First-principles data

At the r²SCAN level, interstitial O at the metastable form of the coincidence interface of IrAl(110) with O-terminated α-quartz SiO2(0001) (one solute per 1.27 nm² of interface, lattice-matched at 10:6 surface cells with a 0° twist, mismatch strain of 1.4% and -0.6% taken up by SiO2) (remark: not checked against measurements; an idealized interface, with no sites tried inside the SiO2; the partner has distorted; the clean interface may be only metastable; the host has moments that may be an artifact; the conductor would break within itself first; the fracture surfaces are metastable; the bare oxygen-rich face may have a lower form) shows a fracture-surface segregation energy of an interstitial solute relative to bulk IrAl, solute on the IrAl side (negative if bound) of -5.91 eV.

At the r²SCAN level, interstitial C at the coincidence interface of IrAl(110) with Ta-terminated WC-type TaN(0001) (one solute atom per 1.14 nm², matched at 9:16 surface cells, rotated by 5.9°, TaN strained by -0.4% and -4.2%) (remark: not checked against measurements; an idealized interface, with no sites tried inside the TaN; the host has moments that may be an artifact; the conductor would break within itself first) shows a ΔE_FS of an interstitial solute, bulk IrAl site to TaN fracture surface (negative if bound) of -5.37 eV.